Simulation summary

According to DFT (PBE), bronze-phase TiO₂(100) surface (11.8 Å slab) has a specific surface energy of 0.7 J m-2. Experiment gives TiO2 (rutile, P42/mnm) a mean surface energy of 2.2 J/m² (surface enthalpy).